Calculated properties

Crystal & Space group & Case & Functional & Remark & Result \\
\hline
C$_4$H$_{10}$Se & P1 & - & HSE06+D3(BJ) & doubtful & hole mass (harmonic mean over directions) 3.941 m_e \\
Ti3TaMn4 & C2/m & - & r2SCAN+rVV10 & - & formation energy -0.13 eV/atom \\
K$_4$Ge$_4$As$_2$SbP & Cm & - & PET-OMat-S (machine-learned potential) & - & shear modulus (Hill average) 17.35 GPa; Young's modulus (Hill average) 43.19 GPa; Poisson's ratio (Hill average) 0.245; longitudinal speed of sound in a polycrystal 3.791 km/s; transverse speed of sound in a polycrystal 2.203 km/s; elastic Debye temperature 236.8 K \\
Rh$_3$CuAl$_4$ & Pmmm & - & DFT-HSE06 & doubtful: it includes the strain energy of another functional's geometry & formation energy -1.06 eV/atom \\
Co$_5$In$_2$Ni & R3m & -1% biaxial strain in the (10-10) plane & DFT-PBEsol & - & magnetic moment 1.03 μB/atom \\
aluminium tetraoxycarbide & Cmc2$_1$ & +1% biaxial strain in the (001) plane & evGW0@PBEsol & - & calculated band gap 5.98 eV \\
BaAgAl$_6$ & P4/mmm & - & MS2 & - & density of states within about 0.2 eV of the Fermi level 0.278 states/eV per atom \\
Fe3Au5CoNi & Pm & - & PET-OMat-S (machine-learned potential) & - & lowest optical phonon at the zone centre (negative if imaginary) 63.91 cm⁻¹ \\